compound; symmetry; system; functional; remark; highest power factor over relaxation time (300 K) [×10¹⁰ W/(m K² s)]; highest power factor over relaxation time (600 K) [×10¹⁰ W/(m K² s)]; highest power factor over relaxation time (900 K) [×10¹⁰ W/(m K² s)]
Cd2Ge2AsP3; C2, no. 5; n-type carriers; HSE06+SOC; -; 9.0; 34; 67
PdNa2F4; P21/c, no. 14; n-type carriers; HSE06+SOC; The electrons are so heavy that they may hop rather than move in bands, which the calculation assumes; 12; 9.7; 7.3
Na2Te; Fm-3m; holes; r2SCAN+SOC; -; 13; 35; 51
SrLiN; P42/mmc, no. 131; p-type carriers; HSE06+SOC; -; 6.3; 15; 28